DFT results

[r2SCAN+rVV10] beta-SnS in Cmcm, (111) surface, ending in SnS over SnS, from the bulk band edges: EA = 4.2 eV; vs measured: SnS (Pnma): electron affinity = 3.65 eV (single crystal, 300 K, XPS and IPES)
[r2SCAN+rVV10] C3H5LiO4 in P21/c, (10-2) surface, ending in half a plane of H over LiO, from the bulk band edges: EA = 1.0 eV
[DFT-HSE06] InMg2N4Sb (110) in Pmn21, top layer InN, then MgN, from the bulk band edges: EA = 3.4 eV
[r2SCAN+rVV10] P2Se6Zn2 (10-11) in R-3, top layer Se, then Zn, from the bulk band edges: EA = 4.0 eV
[DFT-r2SCAN] kesterite BeCu2Se4Sn (102), top layer a half layer of Se, then Cu2BeSnSe, from the bulk band edges: EA = 4.9 eV
[r2SCAN+rVV10] BrI3Pb3S (001) in P21/m, top layer I, then Br, from the bulk band edges: EA = 3.8 eV
[DFT-r2SCAN] O8Ti3Zn2 (110) in C2/m, top layer O, then O and Zn, from the bulk band edges: EA = 4.2 eV
[DFT-r2SCAN] columbite-type MgO6V2 (010), top layer 2 O, then 2 O, 2 O and MgV2, from the bulk band edges: EA = 6.0 eV